At the r²SCAN on HSE06 geometries level, an In–Te defect pair (In_Si–Te_Si) in diamond cubic Si (charge 0, spin 1/2, about C3v symmetry, nucleus: Si with 4 Si at 2.35 to 2.36 Å, 5.75 Å from the atom with the most spin, mean of 3 alike) (remark: the cell is far too small for this state) shows a net spin on the atom (in its Voronoi cell) of 0.004 electrons.
According to hybrid DFT (HSE06), Si on Hf's site next to Ti on Hf's site in monoclinic HfO2 in P21/c (charge +1, spin 1/2, about C1 symmetry, nucleus: Hf with 7 O at 2.01 to 2.35 Å, 2.35 Å from the atom with the most spin) (remark: a lower, rearranged state exists) has a net spin on the atom (in its Voronoi cell) of -0.014 electrons, a net s spin on the atom (in its PAW sphere) of -0.001 electrons, a net p spin on the atom (in its PAW sphere) of -0.001 electrons and a net d spin on the atom (in its PAW sphere) of -0.013 electrons.
At the PBEsol on HSE06 geometries level, a Sc–W defect pair (Sc_Hf–W_Hf) in ordered Hf₀.₅Zr₀.₅O₂ in Pc, monoclinic (polar orthorhombic phase, Hf and Zr in alternate (001) planes, charge 0, spin 1/2, about C1 symmetry, nucleus: Sc with 7 O at 2.06 to 2.49 Å, part of the defect, 3.57 Å from the atom with the most spin) shows a net spin on the atom (in its Voronoi cell) of 0.002 electrons.
At the DD-PBE0 on HSE06 geometries level, a Ge–Y defect pair (Ge_La–Y_La) in hexagonal La₂O₃ (charge 0, spin 1/2, about Cs symmetry, nucleus: La with 7 O at 2.37 to 2.83 Å, 3.87 Å from the atom with the most spin, mean of 2 alike) (remark: this charge is never the stable one) shows a net spin on the atom (in its Voronoi cell) of 0.004 electrons.
According to r²SCAN on HSE06 geometries, Mg on Si's site in 3C-SiC in F-43m (3C polytype, charge 0, spin 1, about C3v symmetry, nucleus: C with 4 Si at 1.88 to 1.89 Å, 2.92 Å from the atom with the most spin, mean of 6 alike) has a net spin on the atom (in its Voronoi cell) of 0.050 electrons.
At the r²SCAN on HSE06 geometries level, a Sn-on-Zr substitution in monoclinic ZrO₂ (charge -1, spin 1/2, about C1 symmetry, nucleus: Sn with 6 O at 2.07 to 2.37 Å, part of the defect and with the most spin) (remark: this charge is never the stable one) shows a net spin on the atom (in its Voronoi cell) of 0.376 electrons.
At the hybrid DFT (HSE06) level, a C interstitial defect in diamond-cubic Ge (at the measured lattice, charge +1, spin 1/2, about C2v symmetry, nucleus: Ge with 4 Ge at 2.43 to 2.45 Å, 5.54 Å from the atom with the most spin, mean of 4 alike) shows a net spin on the atom (in its Voronoi cell) of 0.011 electrons, a net s spin on the atom (in its PAW sphere) of 0.001 electrons and a net p spin on the atom (in its PAW sphere) of 0.005 electrons.